Task: estimate the r²SCAN+SOC result for hole transport in cubic potassium hexabromoplatinate(IV) (space group Fm-3m) (remark: The undoped crystal's own electrons and holes change the coefficient by 10 μV/K or more up to 10¹⁸ per cm³ at 900 K, and the second set's often at heavier doping and lower temperature too. Those values hang on the gap, and on giving electrons and holes the same relaxation time. r2SCAN usually makes a gap too narrow. HSE06 gives these bands a gap of 1.94 eV).
Answer: Seebeck coefficient at 600 K and a carrier concentration of 1e+18 cm⁻³ 760 μV K⁻¹, Seebeck coefficient at 600 K and a carrier concentration of 1e+19 cm⁻³ 562 μV K⁻¹, Seebeck coefficient at 600 K and a carrier concentration of 1e+20 cm⁻³ 366 μV K⁻¹ and Seebeck coefficient at 600 K and a carrier concentration of 1e+21 cm⁻³ 184 μV K⁻¹